DFT results

| formula | space group | theory | magnetic moment per atom [μB/atom] |
|---|---|---|---|
| O2 Pd1 | #136 | PBE | 0.0 |